GW (G0W0 from PBE) predicts that SnSi₅ in P3m1 has a calculated minimum direct band gap of 0.893 eV.

HSE06@PBE gives a nanosheet of arsenic triiodide (AsI₃) (biaxially strained in plane by +2%) a calculated minimum direct band gap of 3.000 eV.